Boltzmann equation in r²SCAN gives InZn2CuSe4 [#121] a fractional contribution of intermode tunnelling to κ_ph at T = 300 K from the phonon Boltzmann equation in r2SCAN of 1.75 %, a lattice thermal conductivity anisotropy ratio κ_max/κ_min at 300 K (BTE, r2SCAN) of 1.01, a smallest principal value of the lattice thermal conductivity tensor at 300 K from the Boltzmann transport equation with r²SCAN of 8.23 W/mK, an average phonon broadening relative to mode frequency at 300 K from the BTE with the r2SCAN functional of 1.83 % and an average lattice thermal conductivity at 300 K (r2SCAN) of 8.2 W/mK.
Boltzmann equation in r²SCAN gives Tb2BaTe4 [#62] a fractional contribution of intermode tunnelling to κ_ph at T = 300 K from the phonon Boltzmann equation in r2SCAN of 10.78 %, a lattice thermal conductivity anisotropy ratio κ_max/κ_min at 300 K (BTE, r2SCAN) of 2.33, a smallest principal value of the lattice thermal conductivity tensor at 300 K from the Boltzmann transport equation with r²SCAN of 0.92 W/mK, an average phonon broadening relative to mode frequency at 300 K from the BTE with the r2SCAN functional of 1.42 %, a direction-averaged lattice contribution to the thermal conductivity at 300 K from Boltzmann transport theory at the r2SCAN level of 1.41 W/mK and a r²SCAN κ_l,avg at T = 300 K and grain size d = 20 nm of 0.743 W/mK.
Boltzmann equation in r²SCAN+rVV10 predicts that Be2TeSe [#122] has a fractional contribution of intermode tunnelling to κ_ph at T = 300 K from the phonon Boltzmann equation in r2SCAN of 0.45 %, a lattice thermal conductivity anisotropy ratio κ_max/κ_min at 300 K (BTE, r2SCAN) of 1.01, a smallest principal value of the lattice thermal conductivity tensor at 300 K from the Boltzmann transport equation with r²SCAN of 44.26 W/mK, an average phonon broadening relative to mode frequency at 300 K from the BTE with the r2SCAN functional of 0.25 % and a direction-averaged lattice contribution to the thermal conductivity at 300 K from Boltzmann transport theory at the r2SCAN level of 44.42 W/mK.
Boltzmann equation in r²SCAN+rVV10 gives CsAgThS3 [Cmcm] a fractional contribution of intermode tunnelling to κ_ph at T = 300 K from the phonon Boltzmann equation in r2SCAN of 3.87 %, a lattice thermal conductivity anisotropy ratio κ_max/κ_min at 300 K (BTE, r2SCAN) of 4.01, a smallest principal value of the lattice thermal conductivity tensor at 300 K from the Boltzmann transport equation with r²SCAN of 0.90 W/mK, an average phonon broadening relative to mode frequency at 300 K from the BTE with the r2SCAN functional of 2.01 % and an average lattice thermal conductivity at 300 K (r2SCAN+rVV10) of 2.37 W/mK.
Boltzmann equation in r²SCAN gives Al2SiSe [I-42d] a fractional contribution of intermode tunnelling to κ_ph at T = 300 K from the phonon Boltzmann equation in r2SCAN of 0.79 %, a lattice thermal conductivity anisotropy ratio κ_max/κ_min at 300 K (BTE, r2SCAN) of 1.06, a smallest principal value of the lattice thermal conductivity tensor at 300 K from the Boltzmann transport equation with r²SCAN of 17.42 W/mK, an average phonon broadening relative to mode frequency at 300 K from the BTE with the r2SCAN functional of 0.77 % and an average lattice thermal conductivity at 300 K (r2SCAN) of 18.1 W/mK.
Boltzmann equation in r²SCAN gives Al3ScN4 [#38] a fractional contribution of intermode tunnelling to κ_ph at T = 300 K from the phonon Boltzmann equation in r2SCAN of 0.00 %, a lattice thermal conductivity anisotropy ratio κ_max/κ_min at 300 K (BTE, r2SCAN) of 1.67, a smallest principal value of the lattice thermal conductivity tensor at 300 K from the Boltzmann transport equation with r²SCAN of 70.18 W/mK, an average phonon broadening relative to mode frequency at 300 K from the BTE with the r2SCAN functional of 0.30 %, a direction-averaged lattice contribution to the thermal conductivity at 300 K from Boltzmann transport theory at the r2SCAN level of 86.50 W/mK and a r²SCAN κ_l,avg at T = 300 K and grain size d = 20 nm of 19.4 W/mK.
Boltzmann equation in r²SCAN+rVV10 gives Rb2TeSe4 [#12] a fractional contribution of intermode tunnelling to κ_ph at T = 300 K from the phonon Boltzmann equation in r2SCAN of 12.00 %, a lattice thermal conductivity anisotropy ratio κ_max/κ_min at 300 K (BTE, r2SCAN) of 2.04, a smallest principal value of the lattice thermal conductivity tensor at 300 K from the Boltzmann transport equation with r²SCAN of 0.69 W/mK, an average phonon broadening relative to mode frequency at 300 K from the BTE with the r2SCAN functional of 3.50 % and an average lattice thermal conductivity at 300 K (r2SCAN+rVV10) of 1 W/mK.
Boltzmann equation in r²SCAN predicts that MoSmO4Cl [#12] has a fractional contribution of intermode tunnelling to κ_ph at T = 300 K from the phonon Boltzmann equation in r2SCAN of 15.89 %, an average phonon broadening relative to mode frequency at 300 K from the BTE with the r2SCAN functional of 4.41 % and an average lattice thermal conductivity at 300 K (r2SCAN) of 1.92 W/mK.
Boltzmann equation in r²SCAN predicts that Ca3Ga2Ge2SiO12 [I41/acd] has a fractional contribution of intermode tunnelling to κ_ph at T = 300 K from the phonon Boltzmann equation in r2SCAN of 11.36 % and an average phonon broadening relative to mode frequency at 300 K from the BTE with the r2SCAN functional of 1.29 %.
Boltzmann equation in r²SCAN predicts that Lu6Ca2SrO12 [#174] has a fractional contribution of intermode tunnelling to κ_ph at T = 300 K from the phonon Boltzmann equation in r2SCAN of 22.25 %, a lattice thermal conductivity anisotropy ratio κ_max/κ_min at 300 K (BTE, r2SCAN) of 2.79, a smallest principal value of the lattice thermal conductivity tensor at 300 K from the Boltzmann transport equation with r²SCAN of 1.39 W/mK, an average phonon broadening relative to mode frequency at 300 K from the BTE with the r2SCAN functional of 4.73 % and an average lattice thermal conductivity at 300 K (r2SCAN) of 2.21 W/mK.
Boltzmann equation in r²SCAN gives Ag2GeO3 [#19] a fractional contribution of intermode tunnelling to κ_ph at T = 300 K from the phonon Boltzmann equation in r2SCAN of 27.77 %, a lattice thermal conductivity anisotropy ratio κ_max/κ_min at 300 K (BTE, r2SCAN) of 1.38, a smallest principal value of the lattice thermal conductivity tensor at 300 K from the Boltzmann transport equation with r²SCAN of 1.15 W/mK, an average phonon broadening relative to mode frequency at 300 K from the BTE with the r2SCAN functional of 4.17 % and an average lattice thermal conductivity at 300 K (r2SCAN) of 1.38 W/mK.
Boltzmann equation in r²SCAN predicts that Y4Ga2O [P21/m] has a fractional contribution of intermode tunnelling to κ_ph at T = 300 K from the phonon Boltzmann equation in r2SCAN of 6.46 % and an average phonon broadening relative to mode frequency at 300 K from the BTE with the r2SCAN functional of 1.63 %.
Boltzmann equation in r²SCAN predicts that K3PS4 [#62] has a fractional contribution of intermode tunnelling to κ_ph at T = 300 K from the phonon Boltzmann equation in r2SCAN of 46.56 %, a lattice thermal conductivity anisotropy ratio κ_max/κ_min at 300 K (BTE, r2SCAN) of 1.49, a smallest principal value of the lattice thermal conductivity tensor at 300 K from the Boltzmann transport equation with r²SCAN of 0.40 W/mK, an average phonon broadening relative to mode frequency at 300 K from the BTE with the r2SCAN functional of 5.98 % and an average lattice thermal conductivity at 300 K (r2SCAN) of 0.499 W/mK.
Boltzmann equation in r²SCAN predicts that Hg2GeSe4 [#121] has a fractional contribution of intermode tunnelling to κ_ph at T = 300 K from the phonon Boltzmann equation in r2SCAN of 10.67 %, a lattice thermal conductivity anisotropy ratio κ_max/κ_min at 300 K (BTE, r2SCAN) of 1.09, a smallest principal value of the lattice thermal conductivity tensor at 300 K from the Boltzmann transport equation with r²SCAN of 0.71 W/mK, an average phonon broadening relative to mode frequency at 300 K from the BTE with the r2SCAN functional of 5.81 % and an average lattice thermal conductivity at 300 K (r2SCAN) of 0.734 W/mK.
Boltzmann equation in r²SCAN+rVV10 predicts that zinc blende AlAs [#216] has a fractional contribution of intermode tunnelling to κ_ph at T = 300 K from the phonon Boltzmann equation in r2SCAN of 0.33 %, a lattice thermal conductivity anisotropy ratio κ_max/κ_min at 300 K (BTE, r2SCAN) of 1.00, a smallest principal value of the lattice thermal conductivity tensor at 300 K from the Boltzmann transport equation with r²SCAN of 100.20 W/mK, an average phonon broadening relative to mode frequency at 300 K from the BTE with the r2SCAN functional of 0.26 % and an average lattice thermal conductivity at 300 K (r2SCAN+rVV10) of 100.2 W/mK. When it is measured, the thermal conductivity is 84 W/(m K) (bulk, approximate value).
Boltzmann equation in r²SCAN+rVV10 predicts that β-V2O5 [#11] has a fractional contribution of intermode tunnelling to κ_ph at T = 300 K from the phonon Boltzmann equation in r2SCAN of 7.36 %, a lattice thermal conductivity anisotropy ratio κ_max/κ_min at 300 K (BTE, r2SCAN) of 5.31, a smallest principal value of the lattice thermal conductivity tensor at 300 K from the Boltzmann transport equation with r²SCAN of 2.20 W/mK, an average phonon broadening relative to mode frequency at 300 K from the BTE with the r2SCAN functional of 2.31 % and an average lattice thermal conductivity at 300 K (r2SCAN+rVV10) of 6.86 W/mK. In experiments on V2O5 (Pmmn), the thermal conductivity is 4.4 W/(m K) (298 K).